Calculated properties

Task: estimate the r2SCAN meta-GGA result for La2CuAsS5 [No. 36].
Answer: electron m* (∥ a) 0.68 mₑ, m_e* along c 0.76 mₑ and electron effective mass m_e* along the b direction 1.6 mₑ

Q: What does r2SCAN meta-GGA give for Rb2Pd3HfS6 [No. 69]?
A: The electron m* (∥ a) is 0.70 mₑ, the m_e* along c is 0.77 mₑ and the electron effective mass m_e* along the b direction is 1.6 mₑ.

Task: estimate the r²SCAN+U result for CsMn2V2O7Cl [Pma2].
Answer: electron m* (∥ a) 21 mₑ, m_e* along c 22 mₑ and electron effective mass m_e* along the b direction 37 mₑ

Task: estimate the r2SCAN meta-GGA result for Ra4PbO5 [I4].
Answer: electron effective mass in the ab plane 0.97 mₑ and m_e* along c 0.54 mₑ

Task: estimate the r²SCAN+rVV10 result for C10H40Mn2N10S6Sn2 [No. 2].
Answer: electron effective mass m* along a direction tilted 10° from the reciprocal axis a* 4.9 mₑ, effective mass of electrons at an angle of 8° to the crystallographic b axis 5.9 mₑ and conduction-band effective mass at 8° from the normal to the (001) plane 21 mₑ

Q: What does r²SCAN+rVV10 give for BaYAuSe3 [No. 11]?
A: The electron effective mass m_e* along the b direction is 0.31 mₑ, the electron m* (∥ a) is 0.33 mₑ and the m_e* (⊥ ab) is 2.4 mₑ.

Q: What does r²SCAN+U give for BaMgMnF7 [No. 14]?
A: The effective mass of electrons in the [101] direction is 5.4 mₑ and the electron effective mass m_e* along the b direction is 18 mₑ.

Task: estimate the r²SCAN+rVV10 result for C16H12Cl2O2 [No. 2].
Answer: m_e* (16° from [001]) 9.5 mₑ, electron m* at 16° relative to [11−1] 14 mₑ and electron m* at 22° relative to [1−10] 27 mₑ

Q: What does r2SCAN meta-GGA give for monoclinic Ag2CO3?
A: The electron effective mass m_e* along the b direction is 0.39 mₑ, the conduction-band effective mass at 13° from the normal to the (001) plane is 0.98 mₑ and the electron effective mass at 13° from the a axis is 1.9 mₑ.

Task: estimate the r²SCAN+rVV10 result for Sb2SeS2 [No. 166].
Answer: electron effective mass in the ab plane 0.16 mₑ and m_e* along c 4.4 mₑ

Q: What does r²SCAN+rVV10 give for C2H2BClF3N [No. 2]?
A: The electron effective mass at 7° from the a axis is 8.8 mₑ and the m_e* (8° from [001]) is 26 mₑ.

Task: estimate the r²SCAN+rVV10 result for CsSb4O6I [No. 191].
Answer: electron effective mass in the ab plane 0.52 mₑ and m_e* along c 1.4 mₑ

Q: What does r²SCAN+rVV10 give for C17H12ClNO2 [No. 2]?
A: The electron m* at 7° relative to [1−10] is 3.2 mₑ, the electron m* at 20° relative to [111] is 16 mₑ and the electron m* at 5° relative to [10−1] is 28 mₑ.

Q: What does r²SCAN+rVV10 give for Li2BaThBr8 [P2/m]?
A: The electron effective mass m_e* along the b direction is 12 mₑ and the electron m* at 6° relative to [101] is 15 mₑ.

Task: estimate the r²SCAN+rVV10 result for C13H10Cl2O3S [No. 2].
Answer: conduction-band effective mass at 13° from the normal to the (001) plane 4.7 mₑ, electron effective mass m* along a direction tilted 5° from the reciprocal axis a* 6.7 mₑ and effective mass of electrons at an angle of 6° to the crystallographic b axis 26 mₑ

Q: What does r²SCAN+rVV10 give for C16H22N2O20P4Zn3 [P-1]?
A: The electron m* at 5° relative to [1−11] is 12 mₑ and the electron m* at 11° relative to [111] is 25 mₑ.